Calculated properties

DFT-r2SCAN run on low-density a-InGaZnO₄ (ρ = 5.24 g/cm³), O atom (bonded to 1 Ga and 3 Zn; to 1 Ga and 2 Zn without the defect; 3.20 Å from the defect) at an O vacancy holding two H (charge 0; as two H on metals; the missing O was bonded to 2 Ga and 2 Zn; nearest metals Ga at 1.8 Å, Zn at 2.1 Å, Ga at 2.7 Å, Zn at 2.7 Å and Zn at 3.6 Å) (remark: not checked against measurements; a learned potential made the glass; includes a lasting rearrangement of the glass; with the core hole its sign may differ) finished: initial-state O 1s binding energy relative to the average for oxygen in the defect-free film = -0.20 eV, initial-state chemical shift of the O 1s XPS binding energy from the same atom's defect-free value = 0.30 eV